| compound | system | method | remark | result |
|---|---|---|---|---|
| S in place of one Ti atom 4.0 Å below the Al-terminated Al3Ti(110) surface | S relaxes off the site | rev-vdW-DF2 | - | height of S above the clean surface's top atoms -2.84 Å; displacement of S from the lattice site 1.35 Å; distance from S to the nearest Al 2.40 Å; distance from S to the nearest Ti 2.54 Å; Bader charge of S -1.71 e; largest displacement of a host atom 0.65 Å |
| Ge | complex formed by F at an interstitial site and H at an interstitial site (F_i–H_i), at the measured lattice, charge 0, atom: Ge with 1 H at 1.82 Å, 1 F at 1.90 Å and 3 Ge at 2.44 to 2.45 Å, 1.8 Å from the defect | r2SCAN ΔSCF | such values missed their lab check; one k-point can split like atoms by about 0.3 eV | core-level Ge 2p binding-energy shift (relative to the perfect crystal) 0.44 eV; initial-state part of the Ge 2p shift (relative to the perfect crystal) 0.22 eV; final-state (screening) part of the Ge 2p shift (relative to the perfect crystal) 0.22 eV |